Simulation summary

Q: What does PBEsol ΔSCF on r2SCAN+rVV10 geometries give for a C atom (in C6H19GaHfN3O2; bonded to 3 H and N; one of 6 alike) of the adsorbed product of the step Ga-O-H* + Hf(NMe2)4 → Ga-O-Hf(NMe2)3* + HNMe2 (earlier: GaMe3 binds at O-H and loses Me as CH4, then H2O replaces the grafted group's Me with OH, releasing CH4 (twice)) on α-cristobalite SiO2 (101) with silanol number αOH = 4.9 nm⁻² (single silanols) (coverage 0.61 per nm²) (remark: its lab check passed, but had no case like this; the product may have lower forms)?
A: The C 1s core-level binding energy (CLBE, from the surface's pre-adsorption vacuum level, aligned to one measured peak) is 291.14 eV.